Crystal, Space group, Case, Functional, Remark, Result, expt.
Nb12Ga3Sb, Pmmm, -, DFT (r2SCAN), -, computed band gap E_g 0.00 eV, -
MnPtZn2, #59, "neutral vacancy on the Zn sublattice, Zn-rich", DFT (r2SCAN), -, formation enthalpy 1.12 eV, -
MgO, Fm-3m, "gap: G0W0, wavelength: 589, thickness: 500", "an independent-particle absorption spectrum (r2SCAN, shifted to G0W0's gap)", -, computed absorption onset offset E_onset − E_g 0.00 eV; optical constant n at 589 nm 1.64; birefringence at a wavelength of 589 nm 0.000, refractive index 1.71 (at 2000 nm)
double perovskite strontium copper tellurate, -, -, r2SCAN+U, -, volumetric mass density 6.11 g/cm^3; energy relative to competing phases -12 meV/atom, -
Cu2Te3, C2/m, neutral Cu vacancy, r2SCAN+rVV10, -, vacancy-induced change in total magnetic moment 0.00 μ_B, -
Ba5Pd3 (13-1), #12, -, DFT (r2SCAN), -, E_vac − E_F 2.24 eV, -
Cs3GeTe3 (010), #15, -, r2SCAN+rVV10, -, surface energy γ 0.27 J m⁻², -
CaSnO3, Cmcm, (131) surface, DFT (r2SCAN), -, surface energy γ 1.31 J m⁻², -
Ta3AlC, #63, He interstitial, DFT (r2SCAN), -, He–host binding energy for a single guest atom -4.29 eV; V(host + one He atom) − V(host) 5.0 Å^3; change in the cell's net magnetic moment due to a single helium interstitial 0.00 μ_B, -
Y6SeO12, #148, -, DFT (r2SCAN), -, cell volume per atom 13.2 Å^3/atom, -
Y3SbO7, #63, -, hybrid DFT (HSE06), -, computed band gap E_g 4.86 eV, -
Ca2WO5, Pnma, (001) surface, r2SCAN+rVV10, a learned potential puts a cut that couldn't be used 0.20 J/m² lower; the crystal distorts in a learned potential, electron affinity (semilocal DFT) 1.75 eV; semilocal IP 4.96 eV, -
ZrTa5C5, #8, -, DFT (r2SCAN), -, G-modulus 179 GPa; Young's modulus 439 GPa, -
Gd2C (digadolinium carbide), #166, -, vdW-DF-cx, -, cell volume per atom 22.8 Å^3/atom, -
ScSe3, P21/m, (10-3) surface, r2SCAN+rVV10, -, E_vac − E_F 5.78 eV, -
CaBi6O4(PO4)4, #2, -, hybrid DFT (HSE06), -, computed band gap E_g 4.96 eV, -